First-principles data

At the r2SCAN molecular dynamics level, the recoil ejection of SiH3 from the surface of H/Si(100) at a coverage of 13.5 nm⁻² (substrate initially bare with p(2×2) buckled dimers) (individual trajectory after a 3.858 eV surface-normal kick toward the vacuum on SiH3 as a whole, linked to the slab by 1 Si–Si bond, its Si located 0.90 Å below the uppermost atom, 1.18 nm² cell at 0 K) shows an attractive force drawing SiH3 back to the surface after 10.62 fs of 2.03 eV/Å, an attractive force drawing SiH3 back to the surface after 23.44 fs of 1.99 eV/Å, an attractive force drawing SiH3 back to the surface after 38.84 fs of 1.69 eV/Å, an attractive force drawing SiH3 back to the surface after 63.04 fs of 0.86 eV/Å and an attractive force drawing SiH3 back to the surface after 96.04 fs of 0.24 eV/Å.
According to HSE06 on r2SCAN geometries, an O atom (bonded to 3 Ga; 3.20 Å from the defect) at an O vacancy (charge 0; the missing O was bonded to 2 Ga and 2 Zn; nearest metals Zn at 1.6 Å, Ga at 1.6 Å, Zn at 2.2 Å, Ga at 2.3 Å and Ga at 3.2 Å) in amorphous Ga-Zn oxide (Ga:Zn = 5:1) (remark: such values missed their lab check; a learned potential made the glass; the sign means little, as η is near 1) has a ¹⁷O NMR quadrupolar coupling parameter C_Q of 5.43 MHz.
At the ωB97X-D3(BJ) level, the TS of Si(OCH3)3(CH2CH2CH3) + Si(NH2)4 → Si(NH2)3(NHSi(OCH3)2(CH2CH2CH3)) + CH3OH (gas phase) (singlet path; second reactant: a molecular model of an amino group; surface modeled: silicon nitride) shows a bond-breaking Si···O distance of 2.04 Å, a Si–O Mayer BO (bond being broken) of 0.55, a bond-breaking H···N distance of 1.24 Å, a H–N Mayer BO (bond being broken) of 0.47, a distance between the Si and N atoms of the bond being made of 1.86 Å and a Mayer bond order of the forming Si-N bond of 0.87.
At the HSE06 ΔSCF on r2SCAN geometries level, a Zn atom (neighbours O at 1.93, 1.94, 1.95 and 1.99 Å; nearest metal Zn at 2.73 Å) in a-In–Ga–Zn–O with cation ratio In:Ga:Zn = 2:1:1 (quenched sample no. 1, free of defects) (remark: not checked against measurements; a learned potential made the glass) shows a ΔBE(Zn 2p) relative to the Zn mean in the defect-free film of -0.35 eV.
At the ωB97X-D3(BJ) level, gaseous GeBr3 (name: tribromogermyl radical) shows a mode 1 harmonic frequency (6 modes sorted low to high) of 84 cm^-1, a mode 2 harmonic frequency (6 modes sorted low to high) of 85 cm^-1, a mode 3 harmonic frequency (6 modes sorted low to high) of 120 cm^-1, a mode 4 harmonic frequency (6 modes sorted low to high) of 271 cm^-1, a mode 5 harmonic frequency (6 modes sorted low to high) of 332 cm^-1 and a mode 6 harmonic frequency (6 modes sorted low to high) of 333 cm^-1.
At the DFT-r2SCAN level, an O atom (bonded to 4 In; to 3 In without the defect; 2.58 Å from the defect) at an O vacancy holding one H (charge +1; as H on metal; the missing O was bonded to 3 In; nearest metals In at 2.0 Å, In at 2.0 Å, In at 2.2 Å, Ga at 3.5 Å and Zn at 3.7 Å) in amorphous In-Ga-Zn oxide (In:Ga:Zn = 3:1:2) (remark: such values missed their lab check; a learned potential made the glass) shows a ¹⁷O NMR quadrupolar coupling parameter C_Q of 2.79 MHz and a ηQ of 0.57.
At the PBE0-D4//rev-vdW-DF2 level, the sublimation 1/2 In2(CH2SiMe3)4(OSiMe3)2(s) → InC11H31OSi3(g) (CH2SiMe3 has SMILES C[Si](C)(C)[CH2-]) (crystalline molecular solid, P-1 symmetry, primitive-cell Z = 2) (remark: the same calculation in rev-vdW-DF2 missed its lab check on differences between like compounds) shows a static energy of sublimation ΔE_sub, phonons and molecular vibrations excluded of 173.2 kJ mol⁻¹ and a sublimation enthalpy at 298 K from the static energy with a −2RT correction of 168.2 kJ mol⁻¹.
According to r2SCAN with semicore states, a Zn atom (bonded to 4 O at 1.96 to 2.26 Å) in amorphous InGaZnO4 of low density (5.53 g/cm³) (defect-free, quenched sample 4) (remark: such values missed their lab check; a learned potential made the glass) has a ⁶⁷Zn NQCC (C_Q) of 31.9 MHz.
According to DD-PBE0 on HSE06 geometries, interstitial Ti in 4H-SiC (P63mc) (4H polytype, charge 0, spin 1, about Cs symmetry, nucleus: Si with 4 C at 1.86 to 1.98 Å and 1 Ti at 2.45 Å, 2.45 Å from the atom with the most spin, mean of 2 alike) (remark: the ground state is unsure) has a Voronoi spin population of the atom of 0.073 electrons.
According to DFT-r2SCAN, a B-for-Si substitution adjacent to a P-for-Si substitution in alpha-quartz SiO2 (P3221, no. 154) (net charge 0 e) has a Bader charge of one Si atom 3.2 Å from the defect center of 3.23 e, a Bader charge of one Si atom 3.5 Å from the defect center of 3.24 e, a Bader charge of one Si atom 3.6 Å from the defect center of 3.23 e, an average net Bader charge of 2 silicon atoms at a distance of 3.9 Å from the defect centre of 3.23 e, a Bader charge of one Si atom 4.7 Å from the defect center of 3.23 e and a Bader charge of one O atom 4.8 Å from the defect center of -1.61 e.
At the DFT-r2SCAN level, interstitial C near the interface of SiO2 on 4H-SiC(1-100) (3.9 Å into the 4H-SiC from interface 1, bonded to 1 C + 2 Si at charge +2, bonded to 1 C + 3 Si at charge -2) (remark: one site in one model; the same calculation in HSE06 missed its lab check) shows a (+2/+1) charge transition level above the VBM of 4H-SiC of 0.47 eV, a (+1/0) charge transition level above the VBM of 4H-SiC of 1.15 eV, a (0/-1) charge transition level above the VBM of 4H-SiC of 2.00 eV and a (-1/-2) charge transition level above the VBM of 4H-SiC of 2.47 eV.
According to DD-RSH-CAM, Na on Hf's site in HfZrO4 (Cmmm) has a Na–O nearest-neighbour bond length for charge +1 of 2.14 Å, a sodium displacement from the lattice site in the +1 charge state of 0.15 Å, a Na–O nearest-neighbour bond length for charge 0 of 2.09 Å, a sodium displacement from the lattice site in the 0 charge state of 0.36 Å, a Na–O nearest-neighbour bond length for charge -2 of 2.23 Å and a sodium displacement from the lattice site in the -2 charge state of 0.08 Å.
At the r2SCAN+rVV10 level, the etch step HCl(g) → Cl (on 1 Ga) + H (on 1 N) (HCl splitting its H-Cl bond, starting over Ga and N) on bare GaN(10-10) (0.99 nm² cell) (remark: charges from the smooth valence density) shows a total Bader charge Q of the gas-derived atoms in the adsorbed-product structure of -0.18 e.
At the r2SCAN+rVV10 with HSE06 band edges level, interstitial B in 2H-WSe2 (P63/mmc) (remark: a lower state may be missing) shows a maximum stable charge state of 1 e and a minimum stable charge state of -1 e.
At the B2GP-PLYP-D3(BJ)//ωB97X-D3(BJ) level, the gas-phase dissociative ionization e⁻ + MgH(NH2) → MgH + NH2⁺ + 2 e⁻ (remark: not checked against measurements) shows a 0 K thermochemical limit for the reaction of 14.67 eV.
At the r2SCAN+rVV10 level, the reaction Ru(acac)* + Hacac(g) → Ru(acac)2* + 0.5 H2(g) at the added Ru atom (originally bonded to 3 Ru) on Ru(0001) surface with an adatom (surface area of 1.57 nm² per cell) (remark: not checked against measurements; its electronic state is in doubt) shows a reaction energy of the ligand's uptake of -2.16 eV.